Calculated properties

Task: estimate the rev-vdW-DF2 result for the reaction CoCp(CO)2* → Co(CO)2* + (Cp)* on Co(0001) (remark: this method puts whole depositions too far uphill).
Answer: ΔE of reaction with adsorbates at infinite separation -0.07 eV

Q: What does rev-vdW-DF2//r²SCAN+rVV10 give for the reaction SH* → S* + H* (decomposition of an adsorbed fragment; the group's H moves to a surface As atom that is three or more bonds from its site, and its S atom bonds to a surface In atom that is two bonds from its site) at two bonded surface atoms (In-SH and As-H) on otherwise clean InAs(110) (1.57 nm² cell) (remark: not checked against measurements)?
A: The reaction energy ΔE is 0.83 eV and the best-site reaction energy to the product, among the sites sampled is 0.69 eV.

Task: estimate the optB88-vdW//rev-vdW-DF2 result for the reaction WF6* + Si(CH3)3* → WF5* + SiF(CH3)3* on W(110) (remark: this method puts whole depositions too far uphill; an adsorbed state has a lower form, perhaps behind a barrier).
Answer: ΔE of reaction with adsorbates at infinite separation -1.57 eV

Task: estimate the r²SCAN on r²SCAN+rVV10 geometries result for the reaction Si-O + H2S → Si-SH + H-O of one molecule with one Si-O bond in phosphosilicate glass with one P to eight Si (modelled as Si32P4O74) (mean over 3 typical bonds) (remark: the same calculation in r2SCAN+rVV10 missed its lab check on reaction energies; the glass is a bond-switching model).
Answer: reaction energy relative to the gas-phase molecule and the pristine glass (negative = exothermic) 1.64 eV

Task: estimate the optB88-vdW//rev-vdW-DF2 result for the reaction AlH(CH3)2* → AlH(CH3)* + CH3* on Al/Ni-terminated NiAl(110) precovered with 1.2 iPr-amd per nm² (1.64 nm² cell, iPr-amd: N,N'-diisopropylacetamidinate) (remark: this method puts whole depositions too far uphill).
Answer: ΔE of reaction with adsorbates at infinite separation 0.37 eV

Q: What does rev-vdW-DF2 give for the reaction Ti(CH<sub>3</sub>CH(CH<sub>2</sub>)O)* → Ti* + CH<sub>3</sub>CH(CH<sub>2</sub>)O* on Si/Ti-terminated Ti<sub>5</sub>Si<sub>3</sub>(0001) (remark: this method puts whole depositions too far uphill; the program warned about an electronic state)?
A: The ΔE of reaction with adsorbates at infinite separation is 0.41 eV.

Task: estimate the optB88-vdW//rev-vdW-DF2 result for the reaction CH3CH2CHC* → CH3CHCHC* + H* on Si-terminated HfSi(210) (axes b < c < a) (remark: not checked against measurements).
Answer: ΔE of reaction with adsorbates at infinite separation 0.04 eV

Q: What does RPBE//r²SCAN+rVV10 give for the reaction Zn(C2H5)2(g) → ZnC2H5* + C2H5* (dissociative adsorption; ZnC2H5 goes to the N atom and C2H5 to the Ga atom) at two top atoms that face each other across a trough (bare Ga and bare N) on clean GaN(10-10) surface (surface cell area 1.32 nm²) (remark: not checked against measurements)?
A: The E(product) − E(separated reactants) is -0.74 eV.

Q: What does r²SCAN+rVV10//rev-vdW-DF2 give for breakdown of CC(O)CHCO already adsorbed on rhodium (100) into OCCHCO* and adsorbed C (remark: not checked against measurements)?
A: The ΔE of reaction with adsorbates at infinite separation is -0.67 eV.

Q: What does optB88-vdW//rev-vdW-DF2 give for SiH<sub>3</sub>CH<sub>3</sub>(ads) → SiH<sub>2</sub>CH<sub>3</sub>(ads) + H(ads) on TiSi<sub>2</sub>(111) (C54 phase, Si termination, I precoverage 5.9 nm⁻²) (1.36 nm² surface supercell) (remark: not checked against measurements; the surface itself rearranges; the layer has a lower arrangement that the search missed)?
A: The ΔE of reaction with adsorbates at infinite separation is 0.06 eV.

Task: estimate the r²SCAN+rVV10//rev-vdW-DF2 result for the SiH<sub>3</sub>SiH<sub>2</sub>SiH<sub>2</sub>* fragmentation step giving SiH<sub>3</sub>SiH<sub>2</sub>* + SiH<sub>2</sub>* on a CoSi<sub>2</sub>(110) slab with an Co/Si mixed termination (remark: not checked against measurements; a bond is so stretched that an adsorbate may be little more than its pieces).
Answer: ΔE of reaction with adsorbates at infinite separation -0.57 eV

Task: estimate the RPBE//r²SCAN+rVV10 result for the reaction O-SiHCl2* + OH → O-SiHCl(OH)* + Cl (ligand's substitution by a radical; following O-H* + SiHCl3 → O-SiHCl2* + HCl; the grafted Si is bonded to one O of the surface) on α-cristobalite SiO<sub>2</sub>(101) surface with a single-silanol density of 4.9 nm⁻² (surface cell area 1.63 nm²) (remark: not checked against measurements).
Answer: reaction energy ΔE, separated reactants → separated products -0.97 eV, product-complex energy relative to the separated reactants (products adsorbed, not yet desorbed) -1.03 eV and desorption energy E<sub>des</sub> (gaseous product) 0.06 eV

Q: What does RPBE//r²SCAN+rVV10 give for the etch step (*N)2(*NH)Si(NH2) + HF(g) → (*N)(*NH)SiF(NH2) + *NH (HF breaking the Si-N back bond (to *N), with a neighbouring group of the surface as the proton's relay) on β-Si<sub>3</sub>N<sub>4</sub>(0001) surface with 6.0 NH<sub>2</sub> and 6.0 NH groups per nm² (surface unit cell of 1.50 nm²) (remark: not checked against measurements)?
A: The energy of the product relative to the separated reactants is 0.09 eV and the reaction energy from the separated reactants to the product, at the best site found is 0.04 eV.

Task: estimate the rev-vdW-DF2 result for the reaction cyclo[C(CH3)(SiH2)CHCHCHCH]* → cyclo[C(CH3)(SiH)CHCHCHCH]* + H* on Si-terminated ZrSi2(021) (axes c < a < b) (remark: not checked against measurements).
Answer: ΔE of reaction with adsorbates at infinite separation -0.26 eV

Task: estimate the rev-vdW-DF2 result for the reaction Ni(tmeda)Cl* + AlH3Cl* → NiH(tmeda)Cl* + AlH2Cl* on Al-terminated Ni2Al3(10-11) (tmeda: tetramethylethylenediamine) (remark: this method puts whole depositions too far uphill).
Answer: ΔE of reaction with adsorbates at infinite separation -0.06 eV

Task: estimate the r²SCAN+rVV10 result for the reaction Ge-Se + HCl → Ge-Cl + H-Se of one molecule with one Ge-Se bond in GeSe<sub>2</sub> with an amorphous structure (for one 2.44 Å Ge–Se bond chosen for its low-energy transition state, attacked Ge coordinated by 2 Se, leaving Se by 2 Ge, Ge–Se–Ge angle 94°) (remark: this method missed its lab check on reaction energies; a learned potential made the glass; the attacked bond doesn't fully break).
Answer: reaction energy relative to the gas-phase molecule and the pristine glass (negative = exothermic) -0.10 eV